tetragonal Rh8Ru [I4/mmm], (100) face, 8.0 Å thick by HSE06 => work function 4.3 eV
Hf3Si, (111) film, about 7 Å thick, with Ni for the outermost Hf by PBEsol => work function 4.7 eV
Zr2N [I41/amd], (001) surface, 9.5 Å film by PBEsol => work function 3.3 eV
Ta2CS2, neutral C vacancy in a sheet, 35-atom cell by PBEsol => work function 5.4 eV
rhombohedral Au4In2Sb [R-3m], (10-11) face, 9.3 Å thick by PBEsol (remark: doubtful: the cells may differ in a second way, such as a distortion that only some of them made, so their differences needn't come from the stated change) => work function 4.6 eV
orthorhombic NaO3 (sodium ozonide) [Imm2], (100) face, 9.3 Å thick by PBEsol (remark: doubtful: the cells may differ in a second way, such as a distortion that only some of them made, so their differences needn't come from the stated change) => work function 5.2 eV
Cl4KOOs, cesium-for-potassium substitution in a sheet, 1/4 substitution by HSE06 (remark: doubtful: this k-mesh is coarse for a metal) => work function 7.1 eV
hexagonal AgAu3 [P63/mmc], (0001) face, 9.6 Å thick by r2SCAN => work function 4.9 eV